Calculated properties

crystal	symmetry	functional	TCW [K]
K3OsO4(OH)2	P21/m	DFT-r2SCAN	0.82
NbCo₃Ba₄O₁₂	P1, no. 1	DFT-r2SCAN	14
(NH4)2NaFeF6	Fm-3m	r²SCAN+U	-3.7
CrSc₂Rb₃S₆	C2/m, no. 12	DFT-r2SCAN	7.8
CoVZr	Imma, no. 74	DFT-r2SCAN	-20
Mn(H₂PO₄)₂·2H₂O	P2₁/c, no. 14	r²SCAN+U+rVV10	-5.8
VYO₃	C2/c, no. 15	r²SCAN+U	35
Cs₂Cu₂P₆O₁₈·8H₂O	P-1, no. 2	r²SCAN+U	-0.84